Simulation summary

Task: estimate the r2SCAN result for He migration by the interstitial mechanism in BN (P63/mmc) (hexagonal, charge 0).
Answer: E$_{mig}$ within the (0 0 1) plane 0.26 eV

Q: What does r2SCAN give for Ar$_{\mathrm{i}}$ diffusion in θ-Al$_{2}$O$_{3}$ (net charge 0)?
A: The migration barrier along [0 1 0] is 0.36 eV, the upper bound on the migration barrier in the (1 0 0) plane is 3.20 eV and the 3D migration energy E$_{m}$ (upper bound) is 3.25 eV.

Task: estimate the HSE06 result for Y migration by the vacancy mechanism in Sc2O3 (Ia-3) (bixbyite, on Sc's site, paired with a vacancy of Sc, charge -3).
Answer: migration barrier along [1 1 $\bar{1}$] 2.74 eV and highest solute-jump saddle-point energy E$_{sp}$ 2.65 eV

Q: What does r2SCAN give for Fe migration by the interstitial mechanism in HfZrO4 (ordered ferroelectric, charge +3, unpaired electrons: 1) (remark: If the spin changes on the way, to 3 unpaired electrons, the barrier in r2SCAN in the smaller cell could be as low as 2.37 eV; If the spin changes on the way, to 5 unpaired electrons, the barrier in r2SCAN could be as low as 2.23 eV; If the spin changes on the way, to 5 unpaired electrons, the barrier in HSE06 could be as low as 2.06 eV; this method missed its lab check)?
A: The migration barrier along [1 0 0] is 3.12 eV.

Q: What does r2SCAN give for P$_{\mathrm{i}}$ diffusion in polar orthorhombic HfO$_{2}$ (singly negative)?
A: The migration barrier along [1 0 0] is 0.67 eV, the upper bound on the migration barrier in the (0 1 0) plane is 1.30 eV and the 3D migration energy E$_{m}$ (upper bound) is 2.02 eV.

Task: estimate the r2SCAN result for the Pd–vacancy pair moving on the Ti sublattice in C54 TiSi$_{2}$.
Answer: migration barrier in all three dimensions 4.36 eV and highest solute-jump saddle-point energy E$_{sp}$ 2.03 eV

Q: What does r2SCAN give for the F–vacancy pair moving on the O sublattice in monoclinic ZrO$_{2}$ (triply positive) (remark: The guest and the vacancy have formal charges of one sign, so they may repel, and be kept together only by the definition; this method missed its lab check)?
A: The E$_{mig}$ (within the (1 0 0) plane) is 1.24 eV.

Q: What does r2SCAN give for the Pd–vacancy pair moving on the Ta sublattice in rocksalt TaC (remark: The lowest form has the vacancy as far from the guest as the definition allows, so they may repel, and be kept together only by the definition)?
A: The migration barrier in all three dimensions is 4.23 eV and the highest solute-jump saddle-point energy E$_{sp}$ is 0.80 eV.

Task: estimate the HSE06 result for Br$_{\mathrm{i}}$ diffusion in β-Si$_{3}$N$_{4}$ (singly negative).
Answer: migration barrier along [0 0 1] 0.02 eV

Q: What does r2SCAN give for Pt migration by the interstitial mechanism in CaF2 (Fm-3m) (fluorite-type, charge +2)?
A: The migration barrier in all three dimensions is 2.00 eV.

Q: What does RPA+ on HSE06's orbitals give for O vacancy diffusion in rocksalt BaO (doubly positive) (remark: not checked against measurements)?
A: The migration barrier for the shortest hop (3.92 Å) is 1.10 eV.

Task: estimate the r2SCAN result for Mo$_{\mathrm{i}}$ diffusion in orthorhombic Si$_{2}$N$_{2}$O (doubly positive, unpaired electrons: 4).
Answer: migration barrier along [0 0 1] 0.47 eV

Task: estimate the RPA+ on r²SCAN's orbitals result for Na$_{\mathrm{i}}$ diffusion in zincblende BAs (singly positive) (remark: this method missed its lab check).
Answer: migration energy for three-dimensional diffusion 1.99 eV

Q: What does RPA+ on r²SCAN's orbitals give for N$_{\mathrm{i}}$ diffusion in zincblende GaAs (net charge 0, unpaired electrons: 1) (remark: The program warned of lost_moment)?
A: The migration energy for three-dimensional diffusion is 1.21 eV.

Q: What does r2SCAN give for Se migration by the vacancy mechanism in ZnS (F-43m) (zinc-blende, on S's site, paired with a vacancy of S, charge +2)?
A: The migration barrier in all three dimensions is 1.83 eV and the highest solute-jump saddle-point energy E$_{sp}$ is 1.49 eV.

Task: estimate the r²SCAN on a learned potential's paths result for Ta vacancy diffusion in tetragonal tantalum boride Ta$_{3}$B$_{2}$ (P4/mbm, No. 127) (path: the easiest).
Answer: migration energy barrier 3.96 eV